HSE06 gives HfRhAs (Pnma) (remark: doubtful: it includes the strain energy of another functional's geometry) a formation enthalpy of -1.23 eV per atom. LDA predicts that La2Pd6Zn (P-3m1) (remark: doubtful: it includes the strain energy of another functional's geometry) has a formation enthalpy of -0.72 eV per atom. MACE-MPA-0+D3(BJ) (machine-learned potential) predicts that Mg2Zn2SSeTe2 (P-4) has a formation enthalpy of -0.81 eV per atom. LDA predicts that MoSeTe (Pnnm) (remark: doubtful: it includes the strain energy of another functional's geometry) has a formation enthalpy of -0.44 eV per atom. SOGGA predicts that HfPd8Al2 (Immm) (remark: doubtful: it includes the strain energy of another functional's geometry) has a formation enthalpy of -0.71 eV per atom. LDA predicts that PtAgO2 (P2/m) has a formation enthalpy of -0.61 eV per atom. HSE06 gives CuBiSe2 (Pnma) a formation enthalpy of -0.33 eV per atom. Experimentally, CuBiSe2 (phase not stated) has a formation enthalpy of -105.9 kJ/mol (298 K, EMF). MACE-MPA-0 (machine-learned potential) predicts that Fe5Ga (Cmmm) has a formation enthalpy of -0.06 eV per atom. PET-OMat-S (machine-learned potential) gives CoAu2Zn5 (I4/mmm) a formation enthalpy of -0.12 eV per atom. TM predicts that Pd8Si2S (C2/m) (remark: doubtful: it includes the strain energy of another functional's geometry) has a formation enthalpy of -0.51 eV per atom. PBEsol gives Sr4Ca3 (I4/mmm) a formation enthalpy of 0.02 eV per atom. r2SCAN+rVV10 gives Mg3CoF8 (C2/m) (remark: doubtful: it includes the strain energy of another functional's geometry) a formation enthalpy of -3.51 eV per atom. r²SCAN predicts that Fe2Rh8Zn2Sn3Pb (I4/mmm) has a formation enthalpy of -0.35 eV per atom. PBEsol gives CaPb (P4/mmm) a formation enthalpy of -0.57 eV per atom. As measured, it has a formation enthalpy of -119.7 kJ/mol. rev-vdW-DF2 predicts that Sb4As2S3Se6 (P-1) has a formation enthalpy of -0.26 eV per atom. mBEEF predicts that Sr2Pb4TeSe5 (C2) (remark: doubtful: it includes the strain energy of another functional's geometry) has a formation enthalpy of -1.07 eV per atom. r2SCAN+SOC gives Y6C2NTe3 (C2/m) (remark: doubtful: it includes the strain energy of another functional's geometry) a formation enthalpy of -1.31 eV per atom. LAK predicts that V3Mo5 (P4/mmm) (remark: doubtful: it includes the strain energy of another functional's geometry) has a formation enthalpy of -0.09 eV per atom. PBEsol gives Y6PdBi2 (P-62m) a formation enthalpy of -0.66 eV per atom. PBEsol gives Pd3Au2Al (Cmmm) a formation enthalpy of -0.47 eV per atom. MACE-MPA-0 (machine-learned potential) predicts that GaBiO4 (Cmmm) has a formation enthalpy of -1.35 eV per atom. r2SCAN+D3(BJ) gives La4H8Br3Cl (Pm) a formation enthalpy of -1.39 eV per atom. r²SCAN predicts that MgHf2Ni2 (P4/mbm) has a formation enthalpy of -0.37 eV per atom. mBEEF predicts that Co3Ni (Pmmn) (remark: doubtful: it includes the strain energy of another functional's geometry) has a formation enthalpy of -0.05 eV per atom. r2SCAN+SOC gives Sc3Au2AlZn3 (Cm) a formation enthalpy of -0.65 eV per atom. vdW-DF3-opt1 predicts that Pt2B (Pnnm) (remark: doubtful: it includes the strain energy of another functional's geometry) has a formation enthalpy of -0.25 eV per atom. optB88-vdW predicts that SrPd2P4 (I4/mmm) has a formation enthalpy of -0.61 eV per atom. HSE06 gives CuInO3 (R3m) (remark: doubtful: it includes the strain energy of another functional's geometry) a formation enthalpy of -0.85 eV per atom. MS-PBEl gives CaY3Zr2N6 (C2/m) (remark: doubtful: it includes the strain energy of another functional's geometry) a formation enthalpy of -1.60 eV per atom. PBEsol predicts that Sr2CaAs2O8 (R-3m) has a formation enthalpy of -2.35 eV per atom. r2SCAN+D3(BJ) gives Ca2MgTeS2 (Immm) a formation enthalpy of -1.96 eV per atom. LDA gives BiInO3 (Pnma) a formation enthalpy of -1.51 eV per atom.